Compound	Space group	Case	Method	Remark	Result
HZO	Pc	Y–Al defect pair (Y_Zr–Al_Hf), polar orthorhombic polymorph, (001) planes occupied alternately by hafnium and zirconium, defect with net charge -1, electron spin 1/2 and symmetry close to C1	DFT-HSE06	this charge is never the stable one	net unpaired spin on all aluminum atoms combined -0.01 electrons; net unpaired spin on all hafnium atoms combined -0.01 electrons; net unpaired spin on all oxygen atoms combined 1.03 electrons; net unpaired spin on all yttrium atoms combined 0.00 electrons; net unpaired spin on all zirconium atoms combined -0.01 electrons
gas-phase dissociation Co(CO)(NO)(NMe3) → Co(CO)(NO) + NMe3	-	-	B2GP-PLYP-D3(BJ)//ωB97X-D3(BJ)	not checked against measurements	bond dissociation energy at 0 K 0.83 eV
Ce in place of Hf at the 180° domain wall on (010) in polar orthorhombic (Pca21) Hf0.5Zr0.5O2	-	with the tetragonal pattern kept and the polar layers in register, cations ordered in planes that alternate along c, charge 0, defect at (0, 0, 0) of the non-polar parent's cell, one defect per 53 Å² of wall, wall moving with oxygen staying in its cation tetrahedron	r2SCAN+rVV10	not checked against measurements	barrier to domain-wall motion in the defect-free reference, same wall area 0.141 eV
thermal ALD of NiSi on Ni/Si-terminated NiSi(010) (axes b < a < c) from NiCp(NO), then SiCl4, then H2	-	doses: 10 Pa for 2 s then 100 Pa for 10 s then 100 Pa for 10 s, with 5 s purges	a mean-field microkinetic model on rev-vdW-DF2 (worse than guessing on published processes)	this model missed its lab check; growth from the precursor alone may be false; the model has no sink for the precursor's carbon, so any that stays limits growth; saturation is unsure, as dense layers rebuild the surface; no growth of NiSi, with solid Si3N4 favoured; that may be false, as this functional puts deposition too far uphill	net Ni deposition per ALD cycle at 100 °C 0.00 atoms/nm²; net Si deposition per ALD cycle at 100 °C 0.00 atoms/nm²
Ge(100)-(2×1) with coadsorbed OH and H (one pair per dimer, all OH along one edge of the dimer row)	-	band of the Ge-O stretch of OH bonded to Ge (4 modes per cell) at the reacting site before the step O-H* + SiMe3(NMe2) → O-SiMe3* + HNMe2, supercell cross-section 1.3 nm²	DFT-PBEsol	-	intensity-weighted centroid of the harmonic frequencies 640 cm⁻¹
amorphous oxide of In and Ga in the atomic ratio 1:1	-	Ga atom (bonded to 4 O; 2.70 Å from the defect) at an O vacancy holding two H (charge 0; as two H on metals; the missing O was bonded to 2 In and 1 Ga; nearest metals Ga at 1.7 Å, In at 2.2 Å, In at 2.2 Å, In at 3.6 Å and Ga at 3.7 Å)	LAK on r2SCAN geometries	such values missed their lab check; a learned potential made the glass	⁷¹Ga quadrupole coupling constant (C_Q) -18.4 MHz
Al(C2H5)2(EtCp) adsorbed on Al-terminated NiAl(100)	-	-	rev-vdW-DF2	an adsorbate's ring lies on the surface, and has nearly left its metal; some starts fell apart, so it may be short-lived	shortest bond from adsorbate Al to surface Al 2.65 angstrom; d(C_ads–Al_surf), shortest 2.03 angstrom; r_max(Al–C), adsorbate-internal bonds 2.44 angstrom; length of the longest C-C bond within the adsorbed species 1.57 angstrom
reaction Ti(CH3)Cl3* → TiCl3* + CH3* on Si-terminated C54-TiSi2(111) precovered with 5.9 I per nm²	-	cell cross-section 1.36 nm^2	optB88-vdW//rev-vdW-DF2	the same calculation in rev-vdW-DF2 missed its lab check on clean surfaces' barriers; the layer has a lower arrangement that the search missed; any barrier to entering the layer is left out; only an estimate, as no saddle converged	TS energy vs. gas-phase reactant -0.12 eV
α-Al2O3	R-3c	Ca on Al's site next to interstitial Cu, charge +2, spin 1, about C1 symmetry, nucleus: O with 1 Cu at 1.87 Å, 3 Al at 1.88 to 2.10 Å and 1 Ca at 2.33 Å, 1.87 Å from the atom with the most spin	r2SCAN on HSE06 geometries	in a test radical the isotropic part was over 25% off the all-electron value	isotropic hyperfine interaction with the oxygen-17 nucleus -22.2 MHz; anisotropic ¹⁷O hyperfine coupling constant b (A∥ = a + 2b) -17.7 MHz
alpha-quartz silica	-	Na–N defect pair (Na_i–N_O), most stable geometry for each charge state	DD-r2SCAN	not checked against measurements	relaxation volume of the defect with charge 0 22.4 Å^3; slope of the defect formation energy versus biaxial strain in the (001) plane (tensile positive) for charge state 0 -121 meV/%; rate of change of the formation energy with uniaxial-stress tensile strain along [100], q = 0, lowest value over orientations -87 meV/%; highest slope of formation energy vs. tensile strain among defect orientations, uniaxial stress along [100], charge 0 -4 meV/%
AlN(10-10), with one NH2 on each top Al and one H on each top N	-	reaction N-H* + N-Ti(NH2)3* → (N)2Ti(NH2)2* + NH3 (condensation; following N-H* + TiCl4 → N-TiCl3* + HCl and then N-TiCl3* + NH3 → N-TiCl2(NH2)* + HCl and then N-TiCl2(NH2)* + NH3 → N-TiCl(NH2)2* + HCl and then N-TiCl(NH2)2* + NH3 → N-Ti(NH2)3* + HCl; the grafted Ti is bonded to one NH and one NH2 of the surface), 0.93 nm² cell	transition-state theory on RPBE//r2SCAN+rVV10	not checked against measurements	log10 of the first-order rate constant for barrier crossing in 1/s at 100 °C 3.0; log10 of the first-order rate constant for barrier crossing in 1/s at 200 °C 4.9; log10 of the first-order rate constant for barrier crossing in 1/s at 300 °C 6.1; log10 of the first-order rate constant for barrier crossing in 1/s at 400 °C 6.9
reaction Al(hfac)I* → AlI* + hfac* on Al/Cu-terminated θ-CuAl2(101)	-	hfac: hexafluoroacetylacetonate	harmonic transition-state theory on optB88-vdW//rev-vdW-DF2	the same calculation in rev-vdW-DF2 missed its lab check on barriers; the surface itself rearranges	lg(k_fwd/s⁻¹) at 200 °C -1.8; lg(k_fwd/s⁻¹) at 300 °C 0.9; lg(k_fwd/s⁻¹) at 400 °C 2.8; log10 of the reverse rate constant in s⁻¹ at 300 °C, per site at unit coverages 8.3